Rb2Pt (Fm-3m, No. 225) was studied in TASK, where its conduction-band effective mass equals 0.79 mₑ.
Within MGGAC, ordered Mg0.25Cd0.25Zn0.5Te0.75Se0.25 (Cm, No. 8) is found to have a conduction-band effective mass of 0.19 mₑ.
Within DFT-PBEsol, RbLaO2 (P6_3/mmc, No. 194) (remark: doubtful) is found to have a conduction-band effective mass of 0.78 mₑ.
Li2Tl2STe3 (C2) was studied in DFT (r2SCAN), where its conduction-band effective mass equals 0.20 mₑ.
Within HISS+SOC, Sr3As2P (P-62m) is found to have a conduction-band effective mass of 0.21 mₑ.
Rb2MnCl4Br2 (I4/mmm) was studied in MN15-L (remark: doubtful), where its conduction-band effective mass equals 0.58 mₑ.
Within WC, ScNaF4 (P4/mmm, No. 123) is found to have a conduction-band effective mass of 3.08 mₑ.
Mg3ZnSn2O8 (R-3m) was studied in r²SCAN+D3(BJ), where its conduction-band effective mass equals 0.28 mₑ.
BeCdZn2Se4 (Cm, No. 8) was studied in DFT (LDA), where its conduction-band effective mass equals 0.11 mₑ.
Within DFT-PBEsol, Ca2LaTaO6 (R-3, No. 148) is found to have a conduction-band effective mass of 0.76 mₑ.
Within DFT (LDA), Ba3B2Sn3O12 (P-62m, No. 189) is found to have a conduction-band effective mass of 0.45 mₑ.
ordered YAgSe1.5S0.5 (Cm, No. 8) was studied in DFT-PBEsol (remark: doubtful), where its conduction-band effective mass equals 0.97 mₑ.